First-principles data

a-Ge–Te–S (6 at.% Ge, 77 at.% Te and 17 at.% S) / r²SCAN+rVV10 (remark: a learned potential made the glass; the alloy has partly unmixed) / density 5.19 g/cm³
a-BSiAlON (28.1 at.% B, 8.3 at.% Si, 7.5 at.% Al, 28 at.% O and 28 at.% N) / r²SCAN+rVV10 (remark: a learned potential made the glass) / specific heat capacity in the harmonic approximation at 500 K 1.14 J/(g K) / specific heat capacity in the harmonic approximation at 600 K 1.24 J/(g K)
amorphous Ge13Te55Se32 / r²SCAN+rVV10 (remark: a learned potential made the glass; this method failed its lab check; its conductivities tend to be low) / harmonic (Allen-Feldman) thermal conductivity at 100 K 0.121 W m-1 K-1 / harmonic (Allen-Feldman) thermal conductivity at 150 K 0.125 W m-1 K-1 / harmonic (Allen-Feldman) thermal conductivity at 200 K 0.127 W m-1 K-1 / harmonic (Allen-Feldman) thermal conductivity at 250 K 0.128 W m-1 K-1 / harmonic (Allen-Feldman) thermal conductivity at 400 K 0.128 W m-1 K-1 / harmonic (Allen-Feldman) thermal conductivity at 500 K 0.129 W m-1 K-1
amorphous Ta76Ba15Ge9 oxide / r²SCAN+rVV10 (remark: a learned potential made the glass) / specific heat capacity in the harmonic approximation at 500 K 0.355 J/(g K) / specific heat capacity in the harmonic approximation at 600 K 0.367 J/(g K)